First-principles data

formula, case, theory, remark, (+2/0) CTL referenced to the VBM of β-Ga2O3 [eV]
oxygen vacancy (V_O) in the vicinity of the β-Ga2O3(-201)/amorphous Al2O3 interface, "a-Al2O3 side, 0.7 Å from interface 2, local coordination 2 Al + 2 Ga", HISS, one site in one model; a lower structure may be missing; the same calculation in HSE06 missed its lab check, 4.57